Compound & Space group & System & Method & Remark & Result \\
\hline
MgLaY & I4mm, #107 & - & HSE06 & - & theoretical band-gap energy 0.00 eV \\
Ba₂LaRuO₆ & R3̄ & Sn(Ru) center, on 1 of 4 sublattice sites & r2SCAN+rVV10 & not the ground state & total spin magnetic moment of the cell 8 μB; maximum spin magnetic moment on a single atom 1.615 μB \\
dinickel boride (Ni$_{2}$B) & I4/mcm, #140 & Fe substituting for Ni (FeNi), on 1 of 16 sublattice sites & r²SCAN & - & substitutional energy 0.35 eV \\
Zr$_{3}$Ti$_{3}$NiSb$_{2}$ & P31m, #157 & Ag substituting for Ti (AgTi), on 1 of 9 sublattice sites & HSE06 & - & density of states N(E) averaged over approximately E$_{F}$ ± 0.4 eV 0.563 states/eV per atom \\
Ca$_{6}$VSO$_{7}$ & F-43m, #216 & - & PBEsol & - & formation energy per atom -2.66 eV atom⁻¹ \\
dicalcium aluminate (Ca$_{2}$Al$_{2}$O$_{5}$) & Ima2, #46 & Zn substituting for Al (ZnAl) (6-fold site), on 1 of 8 sublattice sites & LDA & doubtful: it includes the strain energy of another functional's geometry & substitutional energy 6.04 eV \\
TaIrCo$_{4}$ & F-43m, #216 & neutral Ta vacancy (VTa), 24-atom simulation cell & HSE06 & - & maximum spin magnetic moment on a single atom 2.166 μB \\
Rb$_{2}$LiAlH$_{6}$ (110) & Fm-3m, #225 & 5.6 Å thin film & HSE06 & - & E$_{vac}$ − E$_{CBM}$ 1.52 eV \\
MgGa$_{2}$SnAs$_{4}$ & I-42m, #121 & - & r2SCAN+D3(BJ) & - & theoretical band-gap energy 0.80 eV \\
Zr$_{2}$N & I4$_{1}$/amd, #141 & - & r2SCAN+SOC & - & density of states N(E) averaged over approximately E$_{F}$ ± 0.2 eV 0.401 states/eV per atom \\
LiMnF4 & P21/c & (010) surface, 7.0 Å film & HSE06 & - & ionization potential (IP) 9.30 eV \\
TiCo$_{2}$Al$_{2}$ (11-20) & R3m, #160 & 4.1 Å thin film & PBEsol+DMFT & doubtful: the cells may differ in a second way, such as a distortion that only some of them made, so their differences needn't come from the stated change & largest paramagnetic-state d-shell local moment at long times 0.956 μB; quasiparticle mass enhancement 2.450 \\